DFT results

ωB97M-V//ωB97X-D3(BJ) run on fragmentation of gaseous LaCl2I⁺ to LaClI⁺ and a neutral Cl atom (remark: not checked against measurements) finished: fragmentation energy at 0 K = 2.22 eV
LDA on r2SCAN+rVV10 geometries run on MFM capacitor at V = 0 (film: Pca21 ZrO2 (001), both electrodes: WN (0001) with W termination), film: 8 cation layers, single domain, electrodes: NiAs-type WN strained to film, interfaces: abrupt, polarization reference: cubic fluorite (remark: not checked against measurements; the electrode is strained by up to 6.8%) finished: normal component of the electric field within the film (negative if directed against the polarisation) = -0.2 MV/cm
PBEsol ΔSCF on r2SCAN+rVV10 geometries run on Ru(0001) slab with H adatoms in threefold fcc sites at full monolayer coverage, C atom (in C2H3; bonded to H and C, and to 3 Ru of the surface) of reacted C2H2 (turned into C2H3 (with H from the slab, on Ru)), at a coverage of 0.99/nm² (remark: not checked against measurements; other products may be lower) finished: C 1s binding energy shift vs. C bound to H and C in gaseous C2H2, after adding the work function of the adsorbate-free surface = -2.31 eV
DFT-r2SCAN run on bixbyite In2O3 (space group Ia-3), N on O's site next to Si on In's site, charge +3, C1 symmetry, local vibrational mode: the highest of 6, mainly a stretch of O-N (remark: its lab check passed, but had no case like this) finished: isotopic shift in harmonic frequency on replacing the defect's ¹⁴N with ¹⁵N = -19.4 1/cm, harmonic isotopic shift on replacing ¹⁶O with ¹⁸O at a site 1.37 Å from the defect's N = -26.4 1/cm